Simulation summary

[DFT-r2SCAN] Bi4Hg4Pt5 in R-3m, No. 166: net magnetic moment = 0.00 μB per atom
[DFT-r2SCAN] TaLu2C2Sb in P63/mmc, No. 194: formation energy = -0.79 eV per atom
[r2SCAN+rVV10] ordered Ba0.5Ca0.5Al2Si2O8 in P-3, No. 147: bulk modulus = 101 GPa
[r2SCAN+rVV10] LaSr4AsSe4 in P42/m, No. 84: net magnetic moment = 0.00 μB per atom